* Ir3Ga (Fm-3m, No. 225): vdW-DF-cx density of states within about 0.2 eV of the Fermi level 1.909 states/eV per atom, mean Fermi velocity 1.865 10⁵ m/s, largest spin moment on one atom 0.011 μB